Calculated properties

Compound	System	Theory	Remark	Result
W on Ga's site near the interface of amorphous SiO2 on amorphous InGaZnO4 (model 2)	2.5 Å into the amorphous InGaZnO4 from interface 1	HISS	one site in one model; the glass itself may hold the carrier; includes a wider rearrangement of the stack; the same calculation in HSE06 missed its lab check	transition level above valence band of amorphous InGaZnO4 (+3/+2) 3.25 eV
interstitial O near the interface of amorphous Al2O3 on amorphous InGaZnO4	1.5 Å into the amorphous InGaZnO4 from interface 1, bonded to 1 O at charge +2, bonded to 1 Al + 1 Ga at charge -2	TASK	one site in one model; one charge is only metastable; includes a wider rearrangement of the stack; the defect moves or rebonds away from this site; not converged with the cell's size; its depth differs with its charge; the same calculation in HSE06 missed its lab check	transition level above valence band of amorphous InGaZnO4 (-1/-2) -1.16 eV